Compound; System; Functional; Remark; C_Q(¹⁷O) [MHz]
melt-quenched amorphous InGaZnO4 (quench rate 3 K/ps); "O atom (bonded to 2 In, 1 Ga and 1 Zn; to 2 In and 1 Ga without the defect; 3.98 Å from the defect) at an O vacancy (charge +2; the missing O was bonded to 1 In, 1 Ga and 2 Zn; nearest metals Zn at 2.1 Å, Zn at 2.2 Å, Ga at 2.2 Å, In at 2.3 Å and Ga at 2.9 Å)"; LAK on r2SCAN geometries; "such values missed their lab check; a learned potential made the glass"; 4.31